Calculated properties

trigonal Zn6SSe3Te2 (P3m1), P = 1.5 GPa | GLLB-SC | hole effective mass mh* harmonically averaged over directions 0.274 mₑ
orthorhombic perovskite lanthanum scandate, (001) biaxial strain, ε = -2% | PBE | hole effective mass mh* harmonically averaged over directions 0.985 mₑ
monoclinic GaSc2AlN4 (C2/m) | PBEsol | hole effective mass mh* harmonically averaged over directions 0.578 mₑ
SnSeS (P1), +1% biaxial strain in the (001) plane | PBE+D3(BJ) | hole effective mass mh* harmonically averaged over directions 0.620 mₑ | ΔE vs. the undeformed cell 1.803 meV atom⁻¹ | ⟨σ∥⟩ (tension positive) 1.206 GPa
triclinic InAlGa2Y2N6 (P1), +1.5% axial strain in the [001] direction | LDA | hole effective mass mh* harmonically averaged over directions 1.574 mₑ | ΔE vs. the undeformed cell 1.234 meV atom⁻¹ | longitudinal stress in uniaxial tension (+) or compression (−) 2.059 GPa
Cd4P6ICl (C2) | vdW-DF-cx | hole effective mass mh* harmonically averaged over directions 0.459 mₑ
monoclinic HfTiO4 (hafnium titanate) (C2/m), -1.5% axial strain in the [010] direction | PBEsol (remark: doubtful) | hole effective mass mh* harmonically averaged over directions 1.116 mₑ
trigonal Sn3ZrS4Se4 (P3m1), (0001) biaxial strain, ε = -1.2% | LAK | hole effective mass mh* harmonically averaged over directions 0.304 mₑ